First-principles data

formula & space group & case & functional & frequency below which phonons contribute 50% of κ$_{L}$ [cm-1] & frequency below which phonons contribute 90% of κ$_{L}$ [cm-1] \\
\hline
monoclinic Ba$_{3}$CuPtO$_{6}$ & C2/c & absolute temperature 300 K & r²SCAN & 53 & 154 \\
FePS & Pmn21 & at 600 K & r²SCAN & 164 & 283 \\
tetragonal Zr$_{2}$Ni$_{2}$InBi & I$\bar{4}$2d & absolute temperature 300 K & r²SCAN & 62 & 126 \\
M-yttrium orthoniobate & - & absolute temperature 600 K & r²SCAN & 88 & 389 \\
olivine-type CaYGaO$_{4}$ & Pnma & absolute temperature 600 K & r²SCAN & 66 & 162 \\
triclinic CuMn$_{2}$(PO$_{4}$)$_{2}$ & P$\bar{1}$ & absolute temperature 300 K & r²SCAN+U & 63 & 163 \\
orthorhombic GeO (germanium(II) oxide) & Pmn2$_{1}$ & absolute temperature 300 K & r²SCAN+rVV10 & 54 & 161 \\
half-Heusler VCoSn & F-43m & at 300 K & r²SCAN & 84 & 225 \\
schiavinatoite (NbBO$_{4}$) & - & absolute temperature 300 K & r²SCAN & 117 & 280 \\
cubic Ba$_{2}$LaFeO$_{6}$ & Fm$\bar{3}$m & absolute temperature 300 K & r²SCAN+U & 96 & 355 \\
triclinic PdGaF$_{6}$ & P$\bar{1}$ & absolute temperature 600 K & r²SCAN & 64 & 157 \\
trigonal ThCu$_{2}$P$_{2}$ & P$\bar{3}$m1 & absolute temperature 600 K & r²SCAN & 63 & 103 \\
BaFe2Se3 & Pmc21 & at 300 K & r²SCAN+rVV10 & 38 & 196 \\
triclinic SbOF$_{3}$ & P$\bar{1}$ & absolute temperature 300 K & r²SCAN+rVV10 & 31 & 187 \\
PdGeO4 & C2/m & at 300 K & r²SCAN+rVV10 & 98 & 233 \\
omega-phase titanium & - & absolute temperature 300 K & r²SCAN & 170 & 230 \\
orthorhombic Sr$_{2}$ZnAs$_{2}$ & Ibam & absolute temperature 300 K & r²SCAN+rVV10 & 45 & 124 \\
orthorhombic RbLiO & Pnma & absolute temperature 300 K & r²SCAN & 106 & 400 \\
monoclinic Zn$_{2}$MnPd$_{2}$O$_{8}$ & C2/m & absolute temperature 600 K & r²SCAN & 62 & 187 \\
triclinic CaPdVO$_{5}$ & P$\bar{1}$ & absolute temperature 300 K & r²SCAN & 64 & 314 \\
YCu3O2(SeO3)2Cl & Pmmn & at 300 K & r²SCAN & 122 & 333 \\
tetragonal InPS$_{4}$ & I$\bar{4}$ & absolute temperature 600 K & r²SCAN & 39 & 63 \\
Cu4NiSi2S7 & P1 & at 300 K & r²SCAN & 37 & 62 \\
monoclinic Ca$_{2}$Mn$_{3}$O$_{8}$ & C2/m & absolute temperature 600 K & r²SCAN+U & 91 & 241 \\
tetragonal MgMn$_{2}$F$_{6}$ & P4$_{2}$/mnm & absolute temperature 300 K & r²SCAN+U & 76 & 203 \\
koettigite (Zn$_{3}$(AsO$_{4}$)$_{2}$·8H$_{2}$O) & - & absolute temperature 300 K & r²SCAN+rVV10 & 65 & 125 \\
AgGaGeSe4 & I-4 & at 600 K & r²SCAN+rVV10 & 26 & 62 \\
MnIn2TiO6 & R3 & at 600 K & r²SCAN+U & 61 & 142 \\